Calculated properties

Q: What does r2SCAN+rVV10 give for Ta$_6$Mo [R$\bar{3}$]?
A: The atomic volume is 17.5 A^3/atom.

Task: estimate the PET-OMAD-S (machine-learned potential) result for BeAg₂Cl₄ [I4̄2m].
Answer: atomic volume 24.7 A^3/atom

Task: estimate the MACE-MPA-0 (machine-learned potential) result for Y$_6$MnSn$_2$ [P$\bar{6}$2m].
Answer: atomic volume 28.2 A^3/atom

Task: estimate the SCAN+rVV10 result for AtBr2Cl [Cmc21].
Answer: atomic volume 33.3 A^3/atom

Q: What does r2SCAN give for Zr$_3$SnO$_8$ [Immm]?
A: The atomic volume is 12.7 A^3/atom.

Task: estimate the LDA result for Sr4SnPbS6 [C2].
Answer: atomic volume 25.3 A^3/atom

Task: estimate the PBEsol result for Y4Si3Ge3 [Cm].
Answer: atomic volume 20.3 A^3/atom

Task: estimate the PBEsol result for SrCrNiP$_2$ [I$\bar{4}$m2].
Answer: atomic volume 16.7 A^3/atom

Task: estimate the r2SCAN result for RbMoPO₅Cl [P4/nmm].
Answer: atomic volume 17.5 A^3/atom

Task: estimate the HISS result for Hf$_3$CoNi$_2$Al$_3$ [P$\bar{6}$2m].
Answer: atomic volume 15.3 A^3/atom

Q: What does PBEsol give for ZrCuAl [P$\bar{6}$2m]?
A: The atomic volume is 16.2 A^3/atom.

Task: estimate the r2SCAN+rVV10 result for Rh$_3$Ni [Fmmm].
Answer: atomic volume 12.9 A^3/atom